According to r2SCAN meta-GGA, ordered Ge0.25Si0.75O2 (space group No. 42) (at 12 GPa) has a maximum first-shell Si–neighbour separation r_max of 1.585 Å and a ΔV/V of -8.383 %.

At the DFT (PBEsol) level, Sr3GeTe (space group No. 156) shows a formation enthalpy of -0.8 eV/atom.

At the CHGNet 0.3.0 (machine-learned potential) level, SnZrSi2O8 (space group No. 71) (-3% (001) biaxial strain) shows a strain energy per atom of 40.61 meV atom⁻¹ and a mean in-plane stress σ∥ (positive = tensile) of -22.06 GPa.

At the DFT (PBEsol) level, MoTiN2 (space group No. 164) shows a Fermi-surface average of vF of 3.854 10⁵ m/s.